DFT results

Within a learned potential, on slabs that it relaxed and DFT didn't, Na$_3$AsTe$_3$ (#198) is found to have an average surface energy of the equilibrium crystal shape from slabs relaxed with a machine-learned potential rather than DFT of 0.32 J/m2, a relative area of the predominant {hkl} family on the equilibrium crystal shape (ECS), from MLIP-optimized slabs without DFT reoptimization of 45 %, a flatness of the equilibrium crystal shape from slabs relaxed with a machine-learning potential rather than DFT of 1, an equilibrium crystal shape (ECS) elongation from MLFF-relaxed slabs without DFT relaxation of 1 and a sphericity of the equilibrium crystal shape from slabs relaxed with a machine-learning potential rather than DFT of 0.95.